DFT results

Mo3S10W2 (space group Cm), ultrathin sheet, 2 layers | N12 (remark: doubtful) | ionisation energy: 5.27 eV
Bi2FeO6Ti (space group R3) | DFT-HSE06 | calculated largest gap near E_F: 2.301 eV | calculated highest occupied to lowest unoccupied eigenvalue gap: 2.301 eV | largest single-site spin moment (m_max): 3.546 Bohr magnetons
IrSi2Y2 (space group C2/m) | r2SCAN-L (remark: doubtful: the average over energy may be far from the value at the Fermi level itself, and can even change the other way) | N(E) within ~0.4 eV of E_F: 0.589 states/eV per atom
Ba2Cu2O3, (100) film, about 13 Å thick (on the ordered crystal's own axes), with Ca for the outermost Ba | HISS | calculated smallest valence-to-conduction band gap at the same k-point: 3.601 eV
CaAl4O7 (space group C2/c), Hf substituting for Ca, 1 in 4 | DFT (LDA) (remark: doubtful) | total magnetic moment per cell: 0.449 Bohr magnetons | largest single-site spin moment (m_max): 0.382 Bohr magnetons
Co2NbV (space group P4/mmm), zinc substitutional on cobalt (Zn_{Co}), 1 in 16 | DFT-r2SCAN (remark: doubtful) | N(E) within ~0.4 eV of E_F: 0.721 states/eV per atom | spin polarization around the Fermi energy: 24.94 % | total magnetic moment per cell: 17 Bohr magnetons | largest single-site spin moment (m_max): 1.637 Bohr magnetons
Fe4Rh5Cu (space group P4/mmm), (101) surface, 5.8 Å film | r2SCAN+rVV10 | N(E) within ~0.2 eV of E_F: 0.511 states/eV per atom | spin polarization around the Fermi energy: -45.19 % | largest single-site spin moment (m_max): 3.521 Bohr magnetons
Zr4Ru7Si6 (space group Im-3m), neutral Si-on-Ru antisite (12-fold site), 34-atom cell, from the pure elements | DFT-PBEsol | formation energy: -0.81 eV
Cd3Hg2S5 (space group Imm2) | PET-MAD-S 1.6 (machine-learned potential) | bulk modulus B_0: 58 GPa
NiSn2 (space group Fm-3m) | TM | N(E) within ~0.4 eV of E_F: 0.439 states/eV per atom
Se8Ti3Zr, ultrathin sheet | SCAN+rVV10 | E_vac − E_CBM: 5.46 eV
MoW (space group P4/nmm), neutral interstitial hydrogen (H_{i}), 32-atom cell, W-rich | r2SCAN+SOC (remark: doubtful: it includes the strain energy of another functional's geometry) | formation energy: 0.71 eV
CsCl-type SmTl | LDA (VWN) | N(E) within ~0.2 eV of E_F: 6.626 states/eV per atom | mean Fermi speed: 0.635 10⁵ m/s | spin polarization around the Fermi energy: 91.14 % | largest single-site spin moment (m_max): 5.705 Bohr magnetons
AsHf2SiTe2 (space group P-4m2), ultrathin sheet, 1 layer | DFT-r2SCAN | work function: 4.50 eV
V2Mn4GeSi (space group P4/mmm), neutral V-on-Ge antisite, 32-atom cell | vdW-DF-cx | N(E) within ~0.4 eV of E_F: 0.753 states/eV per atom | spin polarization around the Fermi energy: -21.44 % | total magnetic moment per cell: 4.103 Bohr magnetons | largest single-site spin moment (m_max): 0.455 Bohr magnetons
FLuO3Se (space group P2_1/m), bromine substitutional on oxygen (Br_{O}) (3-fold site), 1 in 12 | DFT-PBEsol | calculated highest occupied to lowest unoccupied eigenvalue gap: 0.839 eV
CaN2Ta (11-20) (space group R-3m), 9.4 Å film | r2SCAN+SOC | work function: 2.34 eV
Cu3Pt5 (space group P1), neutral vacancy on the platinum sublattice (V_{Pt}) (site 4 of 5), 24-atom cell | mBEEF | N(E) within ~0.4 eV of E_F: 0.857 states/eV per atom
CaCuSn (100) (space group P4/nmm), 6.7 Å film | DFT-HSE06 | calculated band-gap energy: 0.00 eV
Hf4Se7Te (space group P3m1), neutral vacancy on the hafnium sublattice (V_{Hf}) (site 3 of 4), 36-atom cell | r2SCAN+D3(BJ) | N(E) within ~0.4 eV of E_F: 0.293 states/eV per atom
B2CoNb (space group Pnma), zinc substitutional on cobalt (Zn_{Co}), 1 in 8 | DFT-HSE06 | N(E) within ~0.4 eV of E_F: 0.295 states/eV per atom
Mg3S2Se (space group Cc), (010) surface, 12.2 Å film | DFT-HSE06 | calculated smallest valence-to-conduction band gap at the same k-point: 4.053 eV
PdCuO2 (space group R-3m) | DFT-PBEsol | calculated band-gap energy: 0.00 eV
Zr3N4 (space group R-3m), (11-20) surface, 8.5 Å film | DFT-PBEsol | surface energy: 2.17 J/m²